First-principles data

compound, space group, case, theory, remark, result
NbP₂Ti, "P-3m1, No. 164", -, HISS, -, D(E) averaged from about 0.2 eV below to about 0.2 eV above E_F 0.546 states/eV per atom; ⟨v_F⟩ 3.969 10⁵ m/s
CHf₂Sn MAX phase, -, -, HSE12s, -, D(E) averaged from about 0.2 eV below to about 0.2 eV above E_F 0.296 states/eV per atom
Rh₂SnY, "I4/mmm, No. 139", -, HSE06, -, D(E) averaged from about 0.2 eV below to about 0.2 eV above E_F 0.256 states/eV per atom; ⟨v_F⟩ 7.922 10⁵ m/s; Voigt–Reuss–Hill shear modulus 64.08 GPa; E_Hill 168.4 GPa; elastic tensor component C11 214.2 GPa; elastic tensor component C12 115.2 GPa
HfAl2Si, Cmcm, -, AM05, -, D(E) averaged from about 0.2 eV below to about 0.2 eV above E_F 0.276 states/eV per atom
Al₃LaPd₂, "P6/mmm, No. 191", -, HSE12s, -, D(E) averaged from about 0.2 eV below to about 0.2 eV above E_F 0.399 states/eV per atom
GeLa₂Ni₃, "P-6m2, No. 187", ε_biax = +1% in the (0001) plane, HSE06, -, D(E) averaged from about 0.2 eV below to about 0.2 eV above E_F 0.434 states/eV per atom; strain energy 2.687 meV/atom; average in-plane stress (tensile positive) 1.835 GPa
P₂PdW, "P6₃/mmc, No. 194", in the NiWP₂ lattice, r2SCAN+rVV10, -, D(E) averaged from about 0.2 eV below to about 0.2 eV above E_F 0.214 states/eV per atom
Au₃Nb, "P6₃/mmc, No. 194", in the NbPd₃ lattice, HSE06, -, D(E) averaged from about 0.2 eV below to about 0.2 eV above E_F 0.716 states/eV per atom
TiTa3, P4/nmm, -, LDA, -, D(E) averaged from about 0.2 eV below to about 0.2 eV above E_F 1.630 states/eV per atom
MoNb₄Ti, "P-3m1, No. 164", -, r2SCAN+SOC, -, D(E) averaged from about 0.2 eV below to about 0.2 eV above E_F 1.233 states/eV per atom
MoTa₂W₄, "R-3m, No. 166", +1.6% [0001] uniaxial strain, rVV10, -, "D(E) averaged from about 0.2 eV below to about 0.2 eV above E_F 0.381 states/eV per atom; strain energy 3.202 meV/atom; uniaxial stress (+ tensile, − compressive) 3.699 GPa"
Cu₃Pt₂, "R-3m, No. 166", -, HSE06, -, D(E) averaged from about 0.2 eV below to about 0.2 eV above E_F 0.277 states/eV per atom; Voigt–Reuss–Hill shear modulus 74.50 GPa; E_Hill 197.4 GPa; elastic tensor component C11 353.8 GPa; elastic tensor component C12 128.2 GPa; elastic tensor component C13 115.7 GPa
CrB-type VB, Cmcm, +2.4% biaxial strain in the (100) plane, optB88-vdW, -, D(E) averaged from about 0.2 eV below to about 0.2 eV above E_F 0.341 states/eV per atom; ⟨v_F⟩ 3.788 10⁵ m/s; strain energy 19.23 meV/atom; average in-plane stress (tensile positive) 13.46 GPa
SeTe₅Zr₃, "P3m1, No. 156", -, HSE12, -, D(E) averaged from about 0.2 eV below to about 0.2 eV above E_F 0.098 states/eV per atom
As₂BaZn₂, "P4/mmm, No. 123", -, rev-vdW-DF2, doubtful, D(E) averaged from about 0.2 eV below to about 0.2 eV above E_F 0.297 states/eV per atom
GeHgSeTe, "P-6m2, No. 187", -, HSE06, -, D(E) averaged from about 0.2 eV below to about 0.2 eV above E_F 0.057 states/eV per atom
C16 NiZr₂, "I4/mcm, No. 140", -, r2SCAN+SOC, -, D(E) averaged from about 0.2 eV below to about 0.2 eV above E_F 0.942 states/eV per atom
Ag₂In, "R3m, No. 160", -, r2SCAN+D3(BJ)-ATM, -, "D(E) averaged from about 0.2 eV below to about 0.2 eV above E_F 0.318 states/eV per atom; Drude ħω_p (rms average over x, y and z) 8.182 eV; unscreened plasma energy in the basal plane 8.122 eV; intraband plasma energy for polarisation parallel to the c axis 8.300 eV; ρ_0λ averaged over transport directions 9.801 10⁻¹⁶ Ω m²; basal-plane resistivity scaling figure of merit (ρ_0λ) 9.591 10⁻¹⁶ Ω m²"
Al₂PdSe₄, "P-42m, No. 111", -, mBEEF, -, D(E) averaged from about 0.2 eV below to about 0.2 eV above E_F 0.694 states/eV per atom
FeIr₂Mg₃, "P4/mmm, No. 123", -, BEEF-vdW, not the ground state, D(E) averaged from about 0.2 eV below to about 0.2 eV above E_F 0.594 states/eV per atom; spin polarisation of the electronic states near the Fermi level -53.46 %; maximum atom-resolved spin moment 2.700 μB
Au2TiAl, P4/mmm, -, r2SCAN+D3(BJ), -, D(E) averaged from about 0.2 eV below to about 0.2 eV above E_F 0.464 states/eV per atom; spin polarisation of the electronic states near the Fermi level 17.30 %; maximum atom-resolved spin moment 0.938 μB
ordered YW₀.₅Mo₀.₅, "P4mm, No. 99", -, r2SCAN+SOC, -, D(E) averaged from about 0.2 eV below to about 0.2 eV above E_F 0.984 states/eV per atom; ⟨v_F⟩ 3.108 10⁵ m/s
Pd₂Ta₃Zn, "P4mm, No. 99", -, PBEsol+SOC, -, D(E) averaged from about 0.2 eV below to about 0.2 eV above E_F 0.765 states/eV per atom
Co₂MnSn₃, "Cmmm, No. 65", "(100) in-plane biaxial strain of +2%, no out-of-plane cell relaxation", LDA, -, D(E) averaged from about 0.2 eV below to about 0.2 eV above E_F 0.763 states/eV per atom; spin polarisation of the electronic states near the Fermi level -14.01 %; maximum atom-resolved spin moment 2.657 μB
Ga2Se2Te, R-3m, -, MGGAC, -, D(E) averaged from about 0.2 eV below to about 0.2 eV above E_F 0.223 states/eV per atom
La₂NNiPt, "P4/mmm, No. 123", -, MS-B86bl, -, D(E) averaged from about 0.2 eV below to about 0.2 eV above E_F 0.741 states/eV per atom
MgSnSbBi, R3m, -, HISS+SOC, -, D(E) averaged from about 0.2 eV below to about 0.2 eV above E_F 0.101 states/eV per atom
CoIrW₂, "I4/mmm, No. 139", -, MS-B86bl, -, D(E) averaged from about 0.2 eV below to about 0.2 eV above E_F 0.467 states/eV per atom; ⟨v_F⟩ 6.761 10⁵ m/s
Ti₂N (dititanium nitride), "R-3m, No. 166", -, HISS, -, D(E) averaged from about 0.2 eV below to about 0.2 eV above E_F 0.572 states/eV per atom; ⟨v_F⟩ 4.334 10⁵ m/s
SnTe₄Ti, "P3m1, No. 156", -, r2SCAN+SOC, -, D(E) averaged from about 0.2 eV below to about 0.2 eV above E_F 0.434 states/eV per atom
GePb₅Sn₂, "Cmm2, No. 35", -, MS-PBEl, -, D(E) averaged from about 0.2 eV below to about 0.2 eV above E_F 0.220 states/eV per atom
ordered TiTa₀.₅Nb₁.₅, "P3m1, No. 156", -, LDA, -, D(E) averaged from about 0.2 eV below to about 0.2 eV above E_F 1.501 states/eV per atom